Computed values

| compound | system | theory | remark | net Bader charge of the carbon atom in the ground state [e] | Bader charge on core-ionised C, counting the hole's positive charge [e] | number of electrons gained by the adsorbate on core-hole formation from Bader analysis, which overestimates the charge transfer |
|---|---|---|---|---|---|---|
| hydroxylated α-Al2O3(0001), with 15.3 bridging OH per nm² | C atom (in CH3In; bonded to 3 H and In) of the adsorbed product of the step O-H* + O-InMe2* → (O)2InMe* + CH4 (earlier: InMe3 binds at O-H and loses Me as CH4), coverage 0.73 per nm² | r2SCAN on r2SCAN+rVV10 geometries | the product may have lower forms | -0.30 | -1.17 | 0.23 |